First-principles data

Q: What does DFT (r2SCAN) give for an In atom (bonded to 5 O; to 6 O without the defect; 2.56 Å from the defect) at an O vacancy holding one H (charge +1; as H on metal; the missing O was bonded to 3 In and 1 Ga; nearest metals Ga at 1.9 Å, In at 2.5 Å, In at 2.5 Å, In at 2.6 Å and Ga at 3.3 Å) in amorphous InGaZnO4 of low density (5.53 g/cm³) (remark: not checked against measurements; a learned potential made the glass; without the cell's charged background, about 0.2 eV higher per unit of positive charge; with the core hole its sign may differ)?
A: The In 1s binding energy shift in the initial-state approximation, relative to the In mean in the pristine film is 0.22 eV and the defect-induced initial-state shift in the In 1s binding energy of the same atom is 0.19 eV.